DFT results

r2SCAN ΔSCF on r2SCAN+rVV10 geometries predicts that a surface Hf atom (bonded to 6 O, and to Cl of the adsorbate; 1.2 Å below the adsorbate-free surface's top heavy atom) beside intact adsorbed TaCl5 on clean (001)-oriented monoclinic HfO$_{2}$ surface (coverage 0.95 × 10¹⁴ cm⁻²) (remark: its lab check passed, but had no case like this; the surface is metastable, as it has a lower form; its calibration, in a metal, may not carry over; at best metastable, as a reacted form is lower; less sure for a transition metal in a compound) has a Hf 4f7/2 core-level binding energy (CLBE, from the surface's pre-adsorption vacuum level, aligned to one measured peak) of 22.43 eV.

RPBE ΔSCF on r2SCAN+rVV10 geometries predicts that a Hf atom (bonded to 4 Br, and to 3 Co of the surface) of intact adsorbed HfBr4 on bare Co(0001) (coverage 1.19 per nm²) (remark: its lab check passed, but had no case like this; its calibration, in a metal, may not carry over; about the mean of a spin-split line; less sure for a transition metal in a compound) has an E$_{B}$(Hf 4f7/2) (E$_{F}$ = 0, calibrated to one experimental line) of 15.49 eV.

HSE06 ΔSCF on r2SCAN+rVV10 geometries predicts that a Hf atom (in C7H17HfN2O2; bonded to 2 N and 2 O, and to 2 O of the surface) of the adsorbed product of the step O-Hf(NEtMe)3* + HCOOH → O-Hf(NEtMe)2(O2CH)* + HNEtMe (earlier: Hf(NEtMe)4 binds at O-H and loses NEtMe as HNEtMe) on (101) face of alpha-cristobalite SiO$_{2}$ carrying 4.9 hydroxyls per square nanometre as single silanols (coverage 0.61 × 10¹⁴ cm⁻²) (remark: its lab check passed, but had no case like this; its calibration, in a metal, may not carry over; the product may have lower forms; less sure for a transition metal in a compound) has a Hf 4f7/2 core-level binding energy (CLBE, from the surface's pre-adsorption vacuum level, aligned to one measured peak) of 21.88 eV.

PBEsol ΔSCF on r2SCAN+rVV10 geometries predicts that a Hf atom (bonded to 4 O, and to O of the surface) of intact adsorbed Hf(OMe)4 on amorphous Si2N2O with 1.7 NH2, 3.4 OH and 3.4 NH per nm² (coverage 0.85 per nm²) (remark: its lab check passed, but had no case like this; one small patch, and a learned potential made the glass; the surface is metastable, as it has a lower form; its calibration, in a metal, may not carry over; less sure for a transition metal in a compound) has a Hf 4f7/2 core-level binding energy (CLBE, from the surface's pre-adsorption vacuum level, aligned to one measured peak) of 20.90 eV.